DFT results

When a B atom (in BCl2; bonded to 2 Cl, and to 2 O of the surface) of the adsorbed product of the step O-H* + BCl3 → O-BCl2* + HCl on hydroxylated wurtzite ZnO(101̄0) slab with surface densities of 3.0 terminal OH, 3.0 bridging OH and 3.0 H₂O per nm² (θ = 0.75 nm⁻²) is calculated with r2SCAN on r2SCAN+rVV10 geometries (remark: the product may have lower forms), the Q_Bader of B (ground state) is 2.23 e, the B Bader charge (core-hole state, incl. hole charge) is 1.33 e and the core-hole-induced increase in the adsorbate's Bader electron count (overestimates CT) is 0.80.
When B on N's site next to Be on B's site in h-BN in P63/mmc (at the measured lattice, charge +3, atom: B with 3 N at 1.50 to 1.54 Å and 1 Be at 2.00 Å, part of the defect) is calculated with DFT (r2SCAN), the QTAIM atomic charge of B in the ground state is 2.16 e and the change in B Bader charge relative to the perfect crystal is -0.06 e.
We ran DFT (r2SCAN) on B interstitial in a-Cu₅₀Zr₅₀ (seeded in the largest open-volume sites and relaxed, site-averaged) (remark: a learned potential made the glass) and found that its B Bader charge at the local minimum is -1.44 e, its V_Bader(B) at the energy minimum is 12.9 Å3, its local moment on the B atom at its resting site is 0 Bohr magnetons and its minimum interatomic distance to B at its resting site is 2.19 Å.
When the B–vacancy complex in hexagonal Hf in #194 (B adjacent to 6 Hf) is calculated with DFT (r2SCAN), the B Bader charge is -2.19 e and the volume of the B atom's Bader basin is 15.4 Å3.
We ran DFT (r2SCAN) on B on W's site in amorphous W64B20N16 (mean over sites) (remark: a learned potential made the glass) and found that its q_Bader(B) is -0.33 e, its VB(B) is 8.9 Å3, its magnetic moment on B is 0 Bohr magnetons and its dNN of B is 1.84 Å.
We ran DFT (r2SCAN) on an additional B atom in a-Ru₅₀Ta₅₀ (in one cell, at the highest saddle of the easiest endless path, with nearby atoms Ru 2.02, Ru 2.09, Ta 2.24, Ta 2.26, Ta 2.28, Ta 2.74, Ta 2.84 Å away) (remark: a learned potential made the glass) and found that its q_Bader(B) is -0.81 e, its estimated partial volume per B atom is 8.8 Å3 and its max. displacement u_max of the host atoms (reached by Ru) is 0.47 Å.